Calculated properties

Formula & Symmetry & System & Method & Result \\
\hline
Ti$_3$Cu$_2$Zn & P4/mmm & keeping the Sc$_3$Cu$_2$Zn lattice & r²SCAN+SOC & density of states within about 0.2 eV of the Fermi level 0.726 states/eV per atom; largest spin moment on one atom 0.763 μB; largest orbital moment on one atom, in size 0.009 μB \\
Sn3Ge2C & I-4m2 & +2% uniaxial strain along [001] & r2SCAN & density of states within about 0.2 eV of the Fermi level 0.115 states/eV per atom; energy relative to the unstrained cell 2.452 meV/atom; uniaxial stress, positive in tension 1.623 GPa \\